First-principles data

Compound & Space group & Case & Theory & Remark & Work function [eV] & observed \\
\hline
NaFeP & P4/nmm & (100) surface, 11.3 Å film & r2SCAN & doubtful & 3.61 & - \\
(100) AgSnBi surface & I4mm & slab thickness = 8.4 Å & HSE06 & - & 4.11 & - \\
(001) TiVSn surface & I4/mmm & slab thickness = 7.1 Å & PBEsol & - & 4.25 & - \\
(11$\bar{2}$0) PtNi$_{2}$Cu$_{3}$ surface & P$\bar{6}$m2 & slab thickness = 7.7 Å & HSE06 & doubtful & 4.39 & - \\
(001) YCo$_{2}$In surface & Pmma & slab thickness = 7.1 Å & PBEsol & - & 4.03 & - \\
Mg2Ge & P-62m & (10-10) surface, 12.3 Å film & HSE12 & - & 3.56 & - \\
Hf$_{2}$TaSe$_{6}$ & - & sheet & vdW-DF-cx & - & 4.96 & - \\
(11$\bar{2}$0) Sc$_{2}$SbTe surface & R3m & slab thickness = 6.0 Å & PBEsol & - & 3.92 & - \\
NbMoS2Se2 & Cm & sheet, 1 layer & rev-vdW-DF2 & doubtful & 5.72 & - \\
(110) Ta$_{3}$MoSi$_{2}$ surface & Fmm2 & slab thickness = 4.3 Å & LDA & - & 4.05 & - \\
Ta6V7 & R-3m & (10-11) surface, 8.5 Å film & r2SCAN+SOC & - & 4.06 & - \\
rutile MoO2 & P42/mnm & (101) surface, 7.8 Å film & HSE06 & doubtful: this k-mesh is coarse for a metal & 4.81 & MoO2 (P21/c): work function = 5.9 eV (photoemission spectroscopy) \\